DFT results

transition-state theory on HSE06-D3(BJ)//r²SCAN+rVV10 gives the reaction O-H* + MoCl5 → O-MoCl4* + HCl at a full inhibitor layer of (dimethylamino)trimethylsilane (bound by SiMe3(NMe2) + H* → SiC3H9* + C2H7N; 2.7 per nm²) on native oxide of tungsten, modeled as amorphous WO3 with 4.1 OH per nm² (1.46 nm² periodic slab, gas held at 10 Pa) (remark: not checked against measurements; from a constrained structure, not a true saddle; its electronic state is in doubt; may be too low, as electrons probably enter the slab's coarsely sampled conduction band; one patch of a glass that a learned potential made; the true top may be higher; with estimated vibrations) a log10 k_fwd (k_fwd in s⁻¹, adsorbed reactant) at 400 °C of -7.0.
transition-state theory on HSE06-D3(BJ)//r²SCAN+rVV10 predicts that the reaction Mo(CO)6 → Mo(CO)5* + CO at a full inhibitor layer of methanesulfonic acid (bound by MeSO3H + OH* → CH3SO3* + H2O; 3.6 per nm²) on amorphous Al2O3 with 7.2 OH per 100 Å² of surface (1.11 nm² periodic slab, gas held at 10 Pa) (remark: not checked against measurements; an unconfirmed saddle; one patch of a glass that a learned potential made; the slab has a lower form; with estimated vibrations) has a log10 k_fwd (k_fwd in s⁻¹, adsorbed reactant) at 250 °C of -14.8.
transition-state theory on optB88-vdW//r²SCAN+rVV10 gives the reaction [C6H13S]* + MoCl5 → Cl* + [C6H13S]MoCl4 at a full inhibitor layer of hexanethiol (bound by HexSH → C6H13S* + ½ H2; 5.6 per nm²), less one molecule per cell, on pristine (100) surface of TiN (1.78 nm² periodic slab, gas held at 10 Pa) (remark: not checked against measurements; from a constrained structure, not a true saddle; the adsorbed precursor is ionized, so this holds only at about one per cell; the products lie above the transition state; with estimated vibrations) a log10 k_fwd (k_fwd in s⁻¹, adsorbed reactant) at 400 °C of 4.9.
transition-state theory on rev-vdW-DF2//r²SCAN+rVV10 predicts that the reaction [CH3O3S]* + HfCl4 → Cl* + [CH3O3S]HfCl3 at a full inhibitor layer of methanesulfonic acid (bound by MeSO3H + OH* → CH3SO3* + H2O; 3.4 per nm²), less one molecule per cell, on amorphous SiO2 with 4.1 OH per 100 Å² of surface (1.45 nm² periodic slab, gas held at 10 Pa) (remark: not checked against measurements; an unconfirmed saddle; one patch of a glass that a learned potential made; the slab has a lower form; with estimated vibrations) has a log10 k_fwd (k_fwd in s⁻¹, adsorbed reactant) at 250 °C of 2.5.
transition-state theory on HSE06-D3(BJ)//r²SCAN+rVV10 predicts that the reaction NH2* + APTES → C9H22NO3Si* + NH3 (APTES = (3-aminopropyl)triethoxysilane) on amorphous Si3N4 with surface densities of 4.3 NH2 and 4.3 NH per nm² (1.16 nm² periodic slab, gas held at 10 Pa) (remark: r2SCAN+rVV10 missed its lab check on sticking probabilities; crowded by its periodic images; its edge-sharing tetrahedra may be unusually reactive; one patch of a glass that a learned potential made; the slab has a lower form; with estimated vibrations) has a log10 k_fwd (k_fwd in s⁻¹, adsorbed reactant) at 250 °C of -1.6.
transition-state theory on optB88-vdW//r²SCAN+rVV10 predicts that the reaction O-H* + Ru(tmm)(CO)3 → O-Ru(CO)3(tmm·H)* (Ru(tmm)(CO)3 = tricarbonyl(trimethylenemethane)ruthenium) at a full inhibitor layer of butylphosphonic acid (bound by BuPO3H2 + OH* → PC4H10O3* + H2O; 5.6 per nm²), less one molecule per cell, on Cu2O(100) with 5.6×10¹⁴ cm⁻² bridging OH (copper native oxide model) (1.43 nm² periodic slab, gas held at 10 Pa) (remark: not checked against measurements; from a constrained structure, not a true saddle; the reference layer relaxed to a lower form; with estimated vibrations) has a log10 k_fwd (k_fwd in s⁻¹, adsorbed reactant) at 250 °C of -38.8.
transition-state theory on HSE06-D3(BJ)//r²SCAN+rVV10 predicts that the reaction MoO2Cl2 → MoO2Cl* + Cl* at a full inhibitor layer of butanethiol (bound by BuSH + OH* → C4H9S* + H2O; 5.2 per nm²), less one molecule per cell, on amorphous InGaZnO4 with 6.9 OH per 100 Å² of surface (1.16 nm² periodic slab, gas held at 10 Pa) (remark: not checked against measurements; from a constrained structure, not a true saddle; one patch of a glass that a learned potential made; the slab has a lower form; the top may be a constrained point on the way into the layer; with estimated vibrations) has a log10 k_fwd (k_fwd in s⁻¹, adsorbed reactant) at 400 °C of 11.6.
transition-state theory on rev-vdW-DF2//r²SCAN+rVV10 predicts that the reaction [C6H13S]* + Ru(tmm)(CO)3 → [C6H13S]Ru(tmm)(CO)2* + CO (Ru(tmm)(CO)3 = tricarbonyl(trimethylenemethane)ruthenium) at a full inhibitor layer of hexanethiol (bound by HexSH → C6H13S* + ½ H2; 5.7 per nm²), less one molecule per cell, on pristine Ru(0001) (1.57 nm² periodic slab, gas held at 10 Pa) (remark: not checked against measurements; from a constrained structure, not a true saddle; with estimated vibrations) has a log10 k_fwd (k_fwd in s⁻¹, adsorbed reactant) at 250 °C of -12.9.